First-principles data

Crystal	Symmetry	Case	Method	Result
Au2TiHf	No. 99	ε_biax = -2.25% in the (001) plane	optB88-vdW	density of states N(E) averaged over approximately EF ± 0.2 eV 0.518 states/eV per atom; average band velocity magnitude at EF 4.535 10⁵ m/s; strain energy 9.468 meV per atom; average in-plane stress (σxx + σyy)/2 (tensile > 0) -3.545 GPa
Ca2Ni3Sn	R-3m	-	vdW-DF3-opt1	density of states N(E) averaged over approximately EF ± 0.2 eV 0.594 states/eV per atom
L21 AlPd2Zr	-	-	r2SCAN	density of states N(E) averaged over approximately EF ± 0.2 eV 0.651 states/eV per atom; average band velocity magnitude at EF 4.170 10⁵ m/s
Pt2Se3Te	No. 156	-2% axial strain in the [1-100] direction	optPBE-vdW	density of states N(E) averaged over approximately EF ± 0.2 eV 0.293 states/eV per atom; strain energy 2.825 meV per atom; uniaxial tensile stress (negative in compression) -1.925 GPa